Calculated properties

- orthorhombic La2Co3 (space group Immm): r²SCAN+SOC orbital magnetic moment of lanthanum with spins along c -0.012 μB, mL(La) with spins along the a direction -0.009 μB